Computed values

With r2SCAN+rVV10, we obtain for the band of the antisymmetric N-C stretch of CH bonded to two C and N (mixed with the rock of CH3 bonded to C; C-C stretch of CH3 bonded to C; one mode per cell) at the reacting site after the step SiH3(NiPr2) → SiH3* + NiPr2* on bare Mo(110) (1.1 nm² cell) (remark: such values missed their lab check in r2SCAN+rVV10; the product may have lower forms) a ν̃_harm of 953 1/cm and a harmonic frequency ω of the deuterated analog (D for H) of 786 1/cm.
With r2SCAN+rVV10, we obtain for the reaction SnH2* → SnH* + H* (decomposition of an adsorbed fragment; the group's H moves to a surface Ge atom that is bonded to its site) bridging neighbouring atoms of two dimers in one row (Si and Si) on otherwise adsorbate-free Si0.5Ge0.5(001) 2×1 surface, epitaxially strained to Si (−2.0%) (cell cross-section 2.36 nm² parallel to the surface) (remark: this method missed its lab check on barriers; a state with two lone dangling bonds may have a lower, spin-polarized form; one random arrangement of the alloy) an E_act of 0.55 eV and an activation energy for the back reaction of 0.74 eV.
Calculations on a C atom (in C3H9O4Si; bonded to 3 H and Si) of the adsorbed product of the step O-SiMe2(OMe)* + O3 → O-SiMe(OMe)(OOOMe)* (earlier: SiMe2(OMe)2 binds at O-H and loses OMe as MeOH) on SiO2(101) (α-cristobalite, single SiOH: 4.9 nm⁻²) (areal coverage of 0.61 per square nanometer) with r2SCAN ΔSCF on r2SCAN+rVV10 geometries (remark: its lab check passed, but had no case like this; the product may have lower forms) yield a C 1s core-level binding energy (CLBE, from the surface's pre-adsorption vacuum level, aligned to one measured peak) of 290.30 eV.
Calculations on gaseous Cu(nacnac)(PF3) (name: (N,N'-dimethyl-2,4-pentanediiminato)(trifluorophosphine)copper) with binary-encounter-Bethe (BEB) theory on Hartree-Fock orbitals with an ωB97M-V threshold (remark: not checked against measurements) yield a σ_max (total electron-impact ionization) of 27.6 Å² and an electron energy E_max at peak ionization cross section of 90 eV.